Simulation summary

Task: estimate the PET-OMat-S (machine-learned potential) result for Fe2GeSi [P4/mmm].
Answer: volume 11.2 A^3/atom

Q: What does vdW-DF2 give for Nb2B3 [Cmcm]?
A: The DOS within ~0.4 eV of E_F is 0.296 states/eV per atom.

Task: estimate the rev-vdW-DF2 result for VMo2O8 [P-3m1].
Answer: magnetic moment per atom 0.09 μB per atom

Task: estimate the r2SCAN+SOC result for Sr2Rh4CuSb3 [P-4m2].
Answer: DOS within ~0.4 eV of E_F 0.623 states/eV per atom

Q: What does MGGAC give for the (110) surface of antifluorite Mg2Ge (thickness t = 11.2 Å)?
A: The EA is 3.30 eV.

Q: What does r²SCAN give for the (100) surface of Ca4BiTe2I [I4/mmm] (thickness t = 15.8 Å)?
A: The γ_surf is 0.34 J/m^2.

Task: estimate the r²SCAN result for gold at the cobalt position (Au_Co) (next to 4 Al, 4 Co and 4 Ta) in TaNbCo3Al3 [P4mm] (site fraction 1/12).
Answer: DOS within ~0.4 eV of E_F 0.587 states/eV per atom, spin polarisation of the electronic states near the Fermi level -8.46 %, total magnetization of the cell 12.77 μ_B and maximum atom-resolved spin moment 1.565 μ_B

Q: What does mBEEF give for Bi substituting for Se in rock-salt MgSe [Fm-3m] (1 in 27) (remark: doubtful: it includes the strain energy of another functional's geometry)?
A: The ΔE_sub is 4.26 eV.

Task: estimate the GGA-PBEsol result for a neutral Hg-on-Te antisite (next to 3 Cd and 1 Hg) in CdHg2ZnTe4 [R3m] (32-atom cell, from the pure elements).
Answer: E_form 1.71 eV

Task: estimate the GGA-PBEsol result for tin at the magnesium position (Sn_Mg) in MgYPd2 [P4/mmm] (site fraction 1/8).
Answer: ΔE_sub 0.02 eV

Q: What does GGA-PBEsol give for the (110) surface of NiCuAl [I4mm] (thickness t = 10.3 Å)?
A: The γ_surf is 1.66 J/m^2.

Q: What does r²SCAN give for a neutral K-on-Au antisite in KNa2Au3P2 [R-3m] (32-atom cell, from the pure elements) (remark: doubtful)?
A: The E_form is 1.47 eV.